Calculated properties

β-Si3N4(10-10) with surface densities of 4.5 nm⁻² NH2 and 4.5 nm⁻² NH, following replacement of 3.0 nm⁻² NH2 with Br, reaction NH2(surface) + HBr(g) → Br(surface) + NH3(g), 1.32 nm² surface cell by r2SCAN+rVV10 (remark: not checked against measurements) -> mean reaction energy (from zero up to this coverage) -0.06 eV, mean reaction energy (from 1.5 per nm² up to this coverage) 0.04 eV
initially bare Rh(100), after adsorbing 3.5 N per nm², reaction NH3(g) → N(surface) + 3/2 H2(g), 1.15 nm² cell by r2SCAN+rVV10 (remark: this method missed its lab check; its electronic state is in doubt) -> mean reaction energy (from zero up to this coverage) 0.29 eV
hydroxylated MgO(111), with 13.1 bridging OH per nm², after replacing 3.3 OH per nm² by F, reaction OH(surface) + HF(g) → F(surface) + H2O(g), 0.92 nm² cell by HSE06//r2SCAN+rVV10 (remark: not checked against measurements) -> mean reaction energy (from zero up to this coverage) -0.94 eV, mean reaction energy (from 1.1 per nm² up to this coverage) -0.92 eV
(1-102)-oriented α-Al2O3 with 8.2 HBr/nm² adsorbed on a previously adsorbate-free surface, reaction HBr(g) → HBr(surface, split or whole), 1.22 nm² surface cell by HSE06//r2SCAN+rVV10 (remark: not checked against measurements; a rebuilt layer, which a real surface needn't reach) -> mean reaction energy (from zero up to this coverage) -1.17 eV, mean reaction energy (from 6.6 per nm² up to this coverage) -0.29 eV
Cl-adsorbed InP(110) (θ = 2.7 Cl/nm², initially adsorbate-free surface), reaction 1/2 Cl2(g) → Cl(surface), 1.47 nm² surface cell by HSE06//r2SCAN+rVV10 (remark: r2SCAN+rVV10 missed its lab check on metals; a rebuilt layer, which a real surface needn't reach) -> mean reaction energy (from zero up to this coverage) -1.81 eV, mean reaction energy (from 1.4 per nm² up to this coverage) -2.06 eV
initially clean Si(111)-(2×2) adatom–rest-atom surface after adsorption of 1.3 F atoms per nm², reaction 1/2 F2(g) → F(surface), 1.53 nm² surface cell by RPBE//r2SCAN+rVV10 (remark: r2SCAN+rVV10 missed its lab check on metals) -> mean reaction energy (from zero up to this coverage) -4.36 eV
(0001) face of α-quartz (SiO2), originally adsorbate-free and capped by Si-O-Si bridges, with 3.5 × 10¹⁴ O atoms/cm² each replaced by 2 Cl, reaction O(surface) + Cl2(g) → 2 Cl(surface) + 1/2 O2(g), 1.44 nm² surface cell by HSE06//r2SCAN+rVV10 (remark: not checked against measurements; a rebuilt layer, which a real surface needn't reach) -> mean reaction energy (from zero up to this coverage) 0.37 eV
GaN(10-10), with one NH2 on each top Ga and one H on each top N, after replacing 6.1 NH2 per nm² by F, reaction NH2(surface) + HF(g) → F(surface) + NH3(g), 0.99 nm² cell by rev-vdW-DF2//r2SCAN+rVV10 (remark: not checked against measurements) -> mean reaction energy (from zero up to this coverage) -0.66 eV, mean reaction energy (from 4.1 per nm² up to this coverage) -0.38 eV